DFT results

- α-BeO, B_Be center, charge -1, atom: B with 3 O at 1.53 to 1.56 Å and 2 Be at 1.84 to 1.85 Å, part of the defect: HSE06 ΔSCF on r²SCAN geometries (remark: such values missed their lab check, which had only other elements) B 1s core-level shift with respect to B_Be in the +1 charge state -4.74 eV
- interstitially incorporated Rh in amorphous GeS2, charge state +1, averaged over cells: DFT (r2SCAN) (remark: a learned potential made the glass; the guest binds to a flaw of the glass in some cells) Bader charge on the rhodium (Rh) atom before migration 0.17 e, total spin magnetic moment at the initial NEB endpoint 0.0 μ_B, distance between Rh and the closest neighboring atom in the initial configuration for migration 2.34 Å, strain energy of the amorphous host at the initial state of the hop 2.51 eV
- a Ge dangling bond (backed by three O) near the interface of GeO2 on Ge(111), 5.9 Å into the amorphous GeO2 from interface 2: HISS (remark: one site in one model; its depth differs with its charge; the same calculation in HSE06 missed its lab check) ε(+1/0) − E_VBM, Ge 0.47 eV
- elementary step ZrBr4(ads) + SiI3(ads) → ZrBr3(ads) + SiBrI3(ads) on Si-terminated ZrSi2(021) (c < a < b axis setting): optB88-vdW//rev-vdW-DF2 (remark: this method puts whole depositions too far uphill; an adsorbed state has a lower form, perhaps behind a barrier) ΔE_rxn (species adsorbed separately) 0.84 eV
- gas-phase dissociative ionization e⁻ + AlMe2(hmds) → AlMe(hmds) + CH3⁺ + 2 e⁻, hmds: bis(trimethylsilyl)amido: ωB97M-V//ωB97X-D3(BJ) (remark: not checked against measurements) thermodynamic energy threshold E_thr at 0 K 13.45 eV
- Ru (P6_3/mmc, #194), decohesion at a (0001) layer of copper atoms substituting for ruthenium, 1 Cu per primitive in-plane unit cell (planar density 15.79 × 10¹⁴ cm⁻²), electrically neutral cell, fracture plane between layers originally 2.13 Å apart: RPBE on rescaled r²SCAN geometries (remark: not checked against measurements) relaxed cleavage energy (sum over both faces) 2.99 J/m2
- Fe_Ga near the a-Al2O3/a-InGaZnO4 interface, a-InGaZnO4 side, 0.4 Å from interface 2, site with 5 O nearest neighbors: DFT (r2SCAN) (remark: one site in one model; shallow levels aren't counted) stable charge state q at E_F = E_V (amorphous InGaZnO4) 1 e, thermodynamically stable charge state for E_F at the a-InGaZnO4 CBM 0.00 e
- polar orthorhombic (Pca21) Hf0.5Zr0.5O2 with Eu on 12.5% of the cation sites and compensating vacancies on 3.12% of the O sites, stress-free, one quasi-random Hf14Zr14Eu4O62 cell: hybrid DFT (HSE06) (remark: not checked against measurements) ε_∞ (mean) 4.43
- In2O3 in the amorphous state, O atom (of a hydroxyl; neighbours In at 2.17 Å (which has 6 O), In at 2.21 Å (5 O), In at 2.38 Å (6 O); H at 0.971 Å; 0.97 Å from the defect) at interstitial H (charge +1; as a hydroxyl; nearest metals In at 2.7 Å, In at 2.7 Å, In at 2.7 Å, In at 3.2 Å and In at 3.8 Å): LAK ΔSCF on r²SCAN geometries (remark: a learned potential made the glass; the structure isn't a minimum in HSE06; without the cell's charged background, about 0.2 eV higher per unit of positive charge) O 1s chemical shift in binding energy, referenced to the average of all O sites in the defect-free film 2.20 eV
- first TS in the aqueous-phase, NH3-promoted hydrolysis of the Ge-Si bond of SiGe modeled as the cluster Ge(OH)3-SiH3, 3 further explicit waters, etchant at 1 mol/L, associative path; at this point: Ge-O forms and H transfer: ωB97M-V/SMD//B3LYP-D4 Ge-Si WBO (bond to leaving group) 0.90, central Ge atomic charge (IAO) 1.30 e, IAO charge on the leaving Si 0.39 e, Ge-O Wiberg bond order (forming bond) 0.33
- OH-terminated α-cristobalite SiO2(101) with 4.9 OH nm⁻² as single silanols, reaction O-GeF3* + H2O → O-GeF2(OH)* + HF (co-reactant's ligand exchange; following O-H* + GeF4 → O-GeF3* + HF; the grafted Ge is bonded to one O of the surface), 1.63 nm² supercell: HSE06-D3(BJ)//r²SCAN+rVV10 (remark: r2SCAN+rVV10 missed its lab check on barriers; a higher saddle may lie on the way) activation energy from the adsorbed state 0.40 eV, energy of the activated complex with the isolated reactants taken as zero -0.28 eV, reverse barrier from the adsorbed products 0.44 eV, maximum rise in energy from any state to a later one on the full reaction and desorption profile 0.65 eV
- 2H-MoTe2 (P63/mmc) with 6.25% of the Te atoms replaced by F (1.6×10²¹ cm⁻³), bulk layered material, dopants in the neutral charge state, periodically repeated, pristine-host r2SCAN+rVV10 cell, 3m point symmetry at the dopant site, without SOC: LAK on r²SCAN+rVV10 geometries (remark: not checked against measurements; another form is close in energy, and other methods may prefer it) computed center of gravity of the majority-spin in-gap impurity band relative to the valence-band maximum 0.44 eV, computed bottom of the majority-spin impurity band in the band gap, measured from the valence band maximum -0.01 eV, computed top of the spin-up (majority) in-gap impurity band, referenced to the valence band top 0.87 eV, occupancy of the majority-spin in-gap impurity band 50 %, F contribution to the majority-spin impurity band in the band gap 0.0 %, proportion of the impurity-induced majority-spin gap states on the fluorine atom's nearest neighbours 69 %
- the aqueous cleavage of the In-P bond of InCl2(H2O)-PH2 (a cluster model of InP) by HF, 3 further explicit waters, etchant at 1 mol/L, a path on which the metal first binds the new group: ωB97M-V/SMD//B3LYP-D4 (remark: this method missed its lab check; no saddle was found, so a constrained structure stands in for it; includes the metal's uptake of water; the metal may hold too few waters) E_elec of the In–F bond-forming transition state TS2 relative to the sum of the isolated reactant energies -14.9 kJ mol⁻¹
- Si on Hf's site near the interface of HfO2 on Si(001), bottom Si(001)/a-HfO2 interface #2, 2.9 Å into the a-HfO2, site bonded to 6 O: hybrid DFT (HSE06) (remark: one site in one model; shallow levels aren't counted; includes a wider rearrangement of the stack) charge state of lowest formation energy over the whole Si band gap 0.00 e
- pristine α-Al2O3(1-102), surface Al atom (bonded to 5 O, and to Br of the adsorbate; 0.1 Å below the adsorbate-free surface's top heavy atom) beside reacted HBr (split into Br (on Al) and H (on O)), surface coverage 0.82 nm⁻²: HSE06 ΔSCF on r²SCAN+rVV10 geometries (remark: its lab check passed, but had no case like this; its calibration, in a metal, may not carry over; other products may be lower) Al 2p3/2 binding energy (referenced to the vacuum level of the adsorbate-free surface, calibrated to one measured line) 79.13 eV
- interstitially incorporated Mn in amorphous HfSiO4, +4 charge state, Fermi level at the middle of the gap, averaged over supercells using the most stable site in each: DD-PBE0 on r²SCAN geometries (remark: not checked against measurements; a learned potential made the glass; charge or spin leaves the guest in some cells; this method may prefer other sites) dissolution energy with respect to a free Mn atom 0.74 eV